First-principles data

According to DFT-r2SCAN, intermetallic MgIr2Al (#225) has a density of states within about 0.2 eV of the Fermi level of 0.251 states/eV per atom and a mean Fermi velocity of 10.41 10⁵ m/s.
According to DFT (LDA), Si5C4Ge (#156) has a density of states within about 0.2 eV of the Fermi level of 0.199 states/eV per atom.
At the SCAN level, Pd (#225) shows a density of states within about 0.2 eV of the Fermi level of 2.017 states/eV per atom, a mean Fermi velocity of 3.011 10⁵ m/s, a shear modulus (Hill average) of 42.21 GPa, a Young's modulus (Hill average) of 118.2 GPa, an elastic constant C11 of 227.7 GPa and an elastic constant C12 of 183.4 GPa. As measured, it has a shear modulus of 43 GPa (polycrystal), a Young's modulus of 117 GPa (fcc), a C11 of 234.1 GPa and a C12 of 171 GPa (fcc, single crystal).
At the vdW-DF-cx level, Hf4CN2 (#139) shows a density of states within about 0.2 eV of the Fermi level of 0.458 states/eV per atom.
According to r²SCAN+D3(BJ), hcp Ag (#194) ((11-20) plane strained biaxially by +1.5%, remaining dimensions unchanged) has a density of states within about 0.2 eV of the Fermi level of 0.278 states/eV per atom and a mean Fermi velocity of 13.89 10⁵ m/s.
According to DFT-PBEsol, Ti3CrCN3 (Cm) (-2% uniaxial strain along [001]) has a density of states within about 0.2 eV of the Fermi level of 0.269 states/eV per atom, a spin polarisation near the Fermi level of -49.45 %, a largest spin moment on one atom of 1.511 μB, an energy relative to the unstrained cell of 5.473 meV/atom and a uniaxial stress, positive in tension of -9.668 GPa.
According to DFT-r2SCAN, intermetallic Mo3Al (#71) ([010]–[001] shear strain: +3%) has a density of states within about 0.2 eV of the Fermi level of 0.714 states/eV per atom, a mean Fermi velocity of 3.941 10⁵ m/s, an energy relative to the unstrained cell of 3.314 meV/atom and a shear stress of 2.279 GPa.
According to DFT-r2SCAN, TaZrC (tantalum zirconium carbide) (#156) has a density of states within about 0.2 eV of the Fermi level of 0.927 states/eV per atom and a mean Fermi velocity of 3.004 10⁵ m/s.
At the DFT-PBEsol level, intermetallic Fe2Co4InPb (#166) (remark: doubtful) shows a density of states within about 0.2 eV of the Fermi level of 0.328 states/eV per atom and a spin polarisation near the Fermi level of 16.69 %.
At the DFT-r2SCAN level, PtSi (F-43m) (at 12 GPa) shows a density of states within about 0.2 eV of the Fermi level of 0.369 states/eV per atom and a mean Fermi velocity of 10.24 10⁵ m/s.
At the DFT-PBE level, Ti2SiGe (#47) ([001]–[010] shear strain: +1.12%) shows a density of states within about 0.2 eV of the Fermi level of 0.613 states/eV per atom, an energy relative to the unstrained cell of -0.163 meV/atom and a shear stress of -0.268 GPa.
At the r²SCAN+rVV10 level, Al2Ga2N3As (#156) shows a density of states within about 0.2 eV of the Fermi level of 0.129 states/eV per atom.
According to rev-vdW-DF2, WC-type MoN (P-6m2) has a density of states within about 0.2 eV of the Fermi level of 0.555 states/eV per atom, a mean Fermi velocity of 6.195 10⁵ m/s and an energy relative to the P63/mmc structure of 87.80 meV/atom.
At the DFT-PBEsol level, Si4GeSn3 (#35) ((001) plane strained biaxially by +1.6%, remaining dimensions unchanged) shows a density of states within about 0.2 eV of the Fermi level of 0.034 states/eV per atom, an energy relative to the unstrained cell of 5.466 meV/atom and a mean in-plane stress, positive in tension of 2.227 GPa.
According to DFT-r2SCAN, RuTaCN (#156) has a density of states within about 0.2 eV of the Fermi level of 0.605 states/eV per atom and a mean Fermi velocity of 3.138 10⁵ m/s.
At the DFT-PBEsol level, intermetallic Mn2FePtCu4 (#25) shows a density of states within about 0.2 eV of the Fermi level of 0.599 states/eV per atom, a spin polarisation near the Fermi level of -25.24 % and a largest spin moment on one atom of 3.517 μB.